Computed values

formula  method  remark  stretched Co-F bond length in the TS geometry (bond breaking) [Å]  ν$_{imag}$ of the transition state (magnitude, slab frozen) [cm⁻¹]  net charge on the adsorbate at the saddle point (Bader partitioning) [e]  zero-point energy correction to the forward activation energy [eV]
elementary step Co(PF$_{2}$)(PF$_{3}$)* → Co(PF$_{3}$)* + PF$_{2}$* on CoAl(110) with mixed Al/Co termination  rev-vdW-DF2  an earlier saddle may be higher  2.97  44  -0.74  -0.03